First-principles data

PdAu6Cu (space group P4/mmm), neutral Cu interstitial, 32-atom cell by HSE06 => DOS near EF (about ±0.4 eV) 0.233 states/eV per atom
Pd₁₄AuBi (space group P4/mmm) by PBEsol => DOS near EF (about ±0.4 eV) 1.369 states/eV per atom
Pd₄Ag (space group R3̄m), neutral V_{Pd} defect (next to 3 Ag and 9 Pd), cell size N_atoms = 35 by HSE03 => DOS near EF (about ±0.4 eV) 1.062 states/eV per atom
HfZr₂TiN₄ (space group P3m1), neutral V_{N} defect (next to 3 Hf and 3 Zr), cell size N_atoms = 32 by r2SCAN+rVV10 => DOS near EF (about ±0.4 eV) 0.329 states/eV per atom
Ti₃VC₃ (space group Cmcm), neutral Tiᵢ defect, cell size N_atoms = 28 by PBEsol (remark: doubtful: the average over energy may be far from the value at the Fermi level itself, and can even change the other way) => DOS near EF (about ±0.4 eV) 0.450 states/eV per atom
Rb₂CrF₆ (space group Fm3̄m), neutral Rbᵢ defect, cell size N_atoms = 36 by r2SCAN => DOS near EF (about ±0.4 eV) 0.185 states/eV per atom, spin polarization around the Fermi energy 100 %, total spin moment ms of the cell 9 Bohr magnetons, largest atomic spin magnetic moment 2.059 Bohr magnetons
Mn₂CoGa (space group F4̄3m), Si_{Ga} defect, 1 in every 8 substituted by r2SCAN+rVV10 => DOS near EF (about ±0.4 eV) 0.345 states/eV per atom, spin polarization around the Fermi energy 22.25 %, total spin moment ms of the cell 65 Bohr magnetons, largest atomic spin magnetic moment 3.607 Bohr magnetons
La4Al2O (space group I4/mmm) by r2SCAN+D3(BJ) => DOS near EF (about ±0.4 eV) 0.821 states/eV per atom